First-principles data

Q: What does WC give for the Li (001) surface (space group Fm-3m) (6.5 Å thick layer) (remark: doubtful: it includes the strain energy of another functional's geometry)?
A: The surface energy is 0.50 J/m².

Q: What does MEAM (force field) give for the (10-10) surface of wurtzite AlN (space group P63mc) (10.8 Å film)?
A: The surface energy is 1.61 J/m².

Q: What does r2SCAN+rVV10 give for the MnP-type PdGe (010) surface (space group Pnma) (7.1 Å thick layer) (remark: doubtful: it includes the strain energy of another functional's geometry)?
A: The surface energy is 1.47 J/m².

Task: estimate the PBE result for the (001) surface of CaMgO4 (space group P21/c) (5.2 Å film) (remark: doubtful: it includes the strain energy of another functional's geometry).
Answer: surface energy 0.63 J/m²

Task: estimate the PBEsol result for the Ti2HfN3 (10-10) surface (space group P-3m1) (10.6 Å thick layer).
Answer: surface energy 2.86 J/m²

Task: estimate the PBE result for the (111) surface of fluorite-type SrCl2 (space group Fm-3m) (12.0 Å film).
Answer: surface energy 0.20 J/m²

Q: What does PBE+D3(BJ) give for the Al2InPAs2 (100) surface (space group Imm2) (8.2 Å thick layer) (remark: doubtful: it includes the strain energy of another functional's geometry)?
A: The surface energy is 0.87 J/m².

Task: estimate the PBEsol result for the (10-10) surface of HfZr2N3 (space group P-3m1) (5.5 Å film).
Answer: surface energy 2.90 J/m²